First-principles data

crystal  symmetry  case  functional  remark  isotropic ⁹¹Zr HFCC [MHz]
monoclinic ZrO2  P21/c  F on O's site next to interstitial H, charge +1, spin 1/2, on the O site with 3 Zr at a mean 2.09 Å, about C1 symmetry, nucleus: Zr with 7 O at 2.08 to 2.25 Å, 3.25 Å from the atom with the most spin  DD-PBE0 on HSE06 geometries  hardly checked against measurements for such a metal; this charge is never the stable one; much of the isotropic part may be the PAW potential's error; the isotropic part is numerically unsure by about 3 MHz; the orbital term is left out, and may be large; the isotropic part lacks core polarization  21.8